[RPBE//rev-vdW-DF2] CHOH adsorbate on Ir(111) precovered with ethylcyclopentadienyl at an areal density of 1.2 nm⁻², 1.61 nm² cell (remark: the same calculation in rev-vdW-DF2 missed its lab check on clean surfaces): formation energy (against CH4(g), H2O(g) and H2(g)) = 1.69 eV
[DD-PBE0 on HSE06 geometries] wurtzite AlN (P63mc), S on N's site next to a vacancy of Al, charge 0, spin 1, about Cs symmetry, nucleus: N with 3 Al at 1.88 to 1.89 Å, with the most spin, mean of 2 alike: isotropic ¹⁴N hyperfine coupling a = 14.8 MHz, axial ¹⁴N hyperfine coupling b (A∥ = a + 2b) = 18.7 MHz, quadrupole coupling eQVzz/h of ¹⁴N = 5.44 MHz, net spin on the atom (in its Voronoi cell) = 0.822 electrons